Computed values

According to transition-state theory on HSE06-D3(BJ)//r2SCAN+rVV10, the reaction Si(nBu)(OH)3 → Si(nBu)(OH)2* + OH* (Si(nBu)(OH)3 = butyltrihydroxysilane) on amorphous HfO2 with 6.7 OH per nm² (1.19 nm² cell, gas at 10 Pa) (remark: r2SCAN+rVV10 missed its lab check on sticking probabilities; one patch of a glass that a learned potential made; other bonds change too; the product can fall back, so it assumes a further step that takes 1 s; with estimated vibrations) has a log10 of the net rate per site in s⁻¹ at 150 °C, ignoring competing reactions of -8.7, a log10 of the net rate per site in s⁻¹ at 250 °C, ignoring competing reactions of -7.0, a log10 of the net rate per site in s⁻¹ at 350 °C, ignoring competing reactions of -6.7 and a log10 of the net rate per site in s⁻¹ at 450 °C, ignoring competing reactions of -7.9. According to transition-state theory on ωB97M-V//r2SCAN+rVV10, the reaction O-[C3H9Si]* + MoO2Cl2 → O-MoOCl2(O[C3H9Si])* at a full inhibitor layer of (dimethylamino)trimethylsilane (bound by SiMe3(NMe2) + H* → SiC3H9* + C2H7N; 2.7 per nm²) on OH-terminated a-WO3 (4.1 OH/nm²) as a model for tungsten native oxide (10 Pa gas pressure, 1.46 nm² cell) (remark: not checked against measurements; one patch of a glass that a learned potential made; the product can fall back, so it assumes a further step that takes 1 s; with estimated vibrations) has a log10 of the net rate per site in s⁻¹ at 250 °C, ignoring competing reactions of -16.5, a log10 of the net rate per site in s⁻¹ at 400 °C, ignoring competing reactions of -14.3 and a log10 of the net rate per site in s⁻¹ at 550 °C, ignoring competing reactions of -14.2. According to transition-state theory on optB88-vdW//r2SCAN+rVV10, the reaction Ta(NMe2)5 → C10H29N5Ta* + H* (by C-H scission; Ta(NMe2)5 = pentakis(dimethylamido)tantalum) at a full inhibitor layer of acetic acid (bound by AcOH → C2H3O2* + ½ H2; 7.6 per nm²), less one molecule per cell, on bare Ru(0001) (1.57 nm² cell, gas at 10 Pa) (remark: not checked against measurements; a product has no bond to the surface, and might desorb; assumes that the H is carried off; with estimated vibrations) has a log10 of the net rate per site in s⁻¹ at 150 °C, ignoring competing reactions of -19.7, a log10 of the net rate per site in s⁻¹ at 250 °C, ignoring competing reactions of -17.2 and a log10 of the net rate per site in s⁻¹ at 350 °C, ignoring competing reactions of -15.4. At the transition-state theory on r2SCAN+rVV10 level, the reaction MoO2Br2 → MoO2Br* + Br* at a full inhibitor layer of bis(dimethylamino)dimethylsilane (bound by SiMe2(NMe2)2 → SiC6H17N2* + ½ H2; 2.0 per nm²) on bare Mo(110) slab (10 Pa gas pressure, 1.54 nm² cell) (remark: not checked against measurements; from a constrained structure, not a true saddle; the adsorbed precursor is ionized, so this holds only at about one per cell; the inhibitors move aside, over an unknown barrier; the rate leaves out the wait in a deeper state, so may be far too fast; the top may be a constrained point on the way into the layer; with estimated vibrations) shows a log10 of the net rate per site in s⁻¹ at 250 °C, ignoring competing reactions of 4.1, a log10 of the net rate per site in s⁻¹ at 400 °C, ignoring competing reactions of 4.1 and a log10 of the net rate per site in s⁻¹ at 550 °C, ignoring competing reactions of 4.0. At the transition-state theory on rev-vdW-DF2//r2SCAN+rVV10 level, the reaction [C4H12NSi]* + Ru(tmm)(CO)3 → [C4H12NSi]Ru(tmm)(CO)2* + CO (Ru(tmm)(CO)3 = tricarbonyl(trimethylenemethane)ruthenium) at a full inhibitor layer of bis(dimethylamino)dimethylsilane (bound by SiMe2(NMe2)2 + H* → SiC4H12N* + C2H7N; 2.0 per nm²), less one molecule per cell, on amorphous TiO2 with 4.1 OH/nm² (10 Pa gas pressure, 1.46 nm² cell) (remark: not checked against measurements; an unconfirmed saddle; one patch of a glass that a learned potential made; with estimated vibrations) shows a log10 of the net rate per site in s⁻¹ at 150 °C, ignoring competing reactions of -20.2, a log10 of the net rate per site in s⁻¹ at 250 °C, ignoring competing reactions of -16.5 and a log10 of the net rate per site in s⁻¹ at 350 °C, ignoring competing reactions of -14.0. At the transition-state theory on rev-vdW-DF2//r2SCAN+rVV10 level, the reaction Ru(C6H6)(chd) → Ru(C6H6)* + chd (with further changes of bonds; Ru(C6H6)(chd) = (benzene)(1,3-cyclohexadiene)ruthenium) on amorphous Al2O3 with 7.2 OH/nm² (10 Pa gas pressure, 1.11 nm² cell) (remark: this method missed its lab check on sticking probabilities; a lower path may exist; crowded by its periodic images; includes a surface proton's move; one patch of a glass that a learned potential made; other bonds change too; the slab has a lower form; with estimated vibrations) shows a log10 of the net rate per site in s⁻¹ at 150 °C, ignoring competing reactions of -17.7, a log10 of the net rate per site in s⁻¹ at 250 °C, ignoring competing reactions of -14.8, a log10 of the net rate per site in s⁻¹ at 350 °C, ignoring competing reactions of -12.8 and a log10 of the net rate per site in s⁻¹ at 450 °C, ignoring competing reactions of -11.3. At the transition-state theory on optB88-vdW//r2SCAN+rVV10 level, the reaction [CH3S]* + Ru(EtCp)2 → EtCp* + [CH3S]Ru(EtCp) (Ru(EtCp)2 = bis(ethylcyclopentadienyl)ruthenium) at a full inhibitor layer of methanethiol (bound by MeSH → CH3S* + ½ H2; 6.1 per nm²), less one molecule per cell, on bare Cu(111) slab (10 Pa gas pressure, 1.48 nm² cell) (remark: not checked against measurements; a lower path may exist; from a constrained structure, not a true saddle; the products lie above the transition state; with estimated vibrations) shows a log10 of the net rate per site in s⁻¹ at 150 °C, ignoring competing reactions of -27.8, a log10 of the net rate per site in s⁻¹ at 250 °C, ignoring competing reactions of -21.9 and a log10 of the net rate per site in s⁻¹ at 350 °C, ignoring competing reactions of -17.9. At the transition-state theory on optB88-vdW//r2SCAN+rVV10 level, the reaction [C4H10O3P]* + Mo(CO)6 → [C4H10O3P]Mo(CO)5* + CO at a full inhibitor layer of butylphosphonic acid (bound by BuPO3H2 + OH* → PC4H10O3* + H2O; 3.4 per nm²), less one molecule per cell, on amorphous SiO2 with 4.1 OH/nm² (10 Pa gas pressure, 1.45 nm² cell) (remark: not checked against measurements; an unconfirmed saddle; one patch of a glass that a learned potential made; the separated products may be too high; the slab has a lower form; with estimated vibrations) shows a log10 of the net rate per site in s⁻¹ at 150 °C, ignoring competing reactions of -3.4, a log10 of the net rate per site in s⁻¹ at 250 °C, ignoring competing reactions of -1.6 and a log10 of the net rate per site in s⁻¹ at 350 °C, ignoring competing reactions of -1.4. According to transition-state theory on ωB97M-V//r2SCAN+rVV10, the reaction Si-H* + Ru(C6H6)(chd) → Si-Ru(chd)(C6H6·H)* (Ru(C6H6)(chd) = (benzene)(1,3-cyclohexadiene)ruthenium) on Si(100)-(2×1):H with one H per dimer atom (10 Pa gas pressure, 1.18 nm² cell) (remark: r2SCAN+rVV10 missed its lab check on sticking probabilities; a higher saddle may lie on the way; a lower path may exist; an unconfirmed saddle; the product can fall back, so it assumes a further step that takes 1 s) has a log10 of the net rate per site in s⁻¹ at 150 °C, ignoring competing reactions of -8.7, a log10 of the net rate per site in s⁻¹ at 250 °C, ignoring competing reactions of -9.9, a log10 of the net rate per site in s⁻¹ at 350 °C, ignoring competing reactions of -10.8 and a log10 of the net rate per site in s⁻¹ at 450 °C, ignoring competing reactions of -11.3. At the transition-state theory on optB88-vdW//r2SCAN+rVV10 level, the reaction PH2(tBu) → C4H10P* + H* (by P-H scission, with the H going to the surface's N, opening one of the surface's Si-N bonds; PH2(tBu) = (tert-butyl)phosphine) on amorphous Si3N4, surface groups: 4.3 NH2/nm² + 4.3 NH/nm² (10 Pa gas pressure, 1.16 nm² cell) (remark: r2SCAN+rVV10 missed its lab check on sticking probabilities; its edge-sharing tetrahedra may be unusually reactive; one patch of a glass that a learned potential made; the product can fall back, so it assumes a further step that takes 1 s; the slab has a lower form) shows a log10 of the net rate per site in s⁻¹ at 150 °C, ignoring competing reactions of -17.7, a log10 of the net rate per site in s⁻¹ at 250 °C, ignoring competing reactions of -16.9, a log10 of the net rate per site in s⁻¹ at 350 °C, ignoring competing reactions of -16.4 and a log10 of the net rate per site in s⁻¹ at 450 °C, ignoring competing reactions of -16.0. At the transition-state theory on optB88-vdW//r2SCAN+rVV10 level, the reaction HfCp2Cl2 → Hf(C5H5)2Cl* + Cl* (HfCp2Cl2 = dichlorobis(cyclopentadienyl)hafnium) on pristine TiN(100) (10 Pa gas pressure, 1.16 nm² cell) (remark: r2SCAN+rVV10 missed its lab check on sticking probabilities; the product can fall back, so it assumes a further step that takes 1 s) shows a log10 of the net rate per site in s⁻¹ at 150 °C, ignoring competing reactions of -3.5, a log10 of the net rate per site in s⁻¹ at 250 °C, ignoring competing reactions of -4.8, a log10 of the net rate per site in s⁻¹ at 350 °C, ignoring competing reactions of -6.2 and a log10 of the net rate per site in s⁻¹ at 450 °C, ignoring competing reactions of -7.2. At the transition-state theory on optB88-vdW//r2SCAN+rVV10 level, the reaction N-H* + Ru(dmbd)(CO)3 → N-Ru(CO)3(dmbd·H)* (Ru(dmbd)(CO)3 = tricarbonyl(2,3-dimethylbutadiene)ruthenium) on AlN(0001) with three NH2 and one NH3 per four surface Al atoms (10 Pa gas pressure, 1.00 nm² cell) (remark: r2SCAN+rVV10 missed its lab check on sticking probabilities; includes a surface proton's move; the polar slab has an unscreened field; the product can fall back, so it assumes a further step that takes 1 s; with estimated vibrations) shows a log10 of the net rate per site in s⁻¹ at 150 °C, ignoring competing reactions of -32.1, a log10 of the net rate per site in s⁻¹ at 250 °C, ignoring competing reactions of -28.5, a log10 of the net rate per site in s⁻¹ at 350 °C, ignoring competing reactions of -25.9 and a log10 of the net rate per site in s⁻¹ at 450 °C, ignoring competing reactions of -24.1. At the transition-state theory on r2SCAN+rVV10 level, the reaction [C4H9S]* + Ru(tmm)(CO)3 → [C4H9S]Ru(tmm)(CO)2* + CO (Ru(tmm)(CO)3 = tricarbonyl(trimethylenemethane)ruthenium) at a full inhibitor layer of butanethiol (bound by BuSH + OH* → C4H9S* + H2O; 5.6 per nm²) on native copper oxide modeled as Cu2O(100) with 5.6 bridging OH nm⁻² (10 Pa gas pressure, 1.43 nm² cell) (remark: not checked against measurements; from a constrained structure, not a true saddle; the final products' energy is unknown; with estimated vibrations) shows a log10 of the net rate per site in s⁻¹ at 150 °C, ignoring competing reactions of -68.3, a log10 of the net rate per site in s⁻¹ at 250 °C, ignoring competing reactions of -55.4 and a log10 of the net rate per site in s⁻¹ at 350 °C, ignoring competing reactions of -46.6. According to transition-state theory on ωB97M-V//r2SCAN+rVV10, the reaction O-H* + HfCl4 → O-HfCl3* + HCl at a full inhibitor layer of (dimethylamino)trimethylsilane (bound by SiMe3(NMe2) + H* → SiC3H9* + C2H7N; 3.9 per nm²), less one molecule per cell, on amorphous Ta2O5 with 4.7 OH/nm² (10 Pa gas pressure, 1.27 nm² cell) (remark: not checked against measurements; one patch of a glass that a learned potential made; the slab has a lower form; with estimated vibrations) has a log10 of the net rate per site in s⁻¹ at 150 °C, ignoring competing reactions of -1.1, a log10 of the net rate per site in s⁻¹ at 250 °C, ignoring competing reactions of -1.0 and a log10 of the net rate per site in s⁻¹ at 350 °C, ignoring competing reactions of -0.9. According to transition-state theory on optB88-vdW//r2SCAN+rVV10, the reaction [C4H11O3P]* + Mo(PhEt)2 → [C4H11O3P]Mo(PhEt)* + PhEt (Mo(PhEt)2 = bis(ethylbenzene)molybdenum) at a full inhibitor layer of butylphosphonic acid (bound by BuPO3H2 → PC4H10O3* + ½ H2; 5.4 per nm²) on bare W(110) slab (10 Pa gas pressure, 1.48 nm² cell) (remark: not checked against measurements; from a constrained structure, not a true saddle; the final products' energy is unknown; with estimated vibrations) has a log10 of the net rate per site in s⁻¹ at 150 °C, ignoring competing reactions of -72.4, a log10 of the net rate per site in s⁻¹ at 250 °C, ignoring competing reactions of -59.1 and a log10 of the net rate per site in s⁻¹ at 350 °C, ignoring competing reactions of -50.1.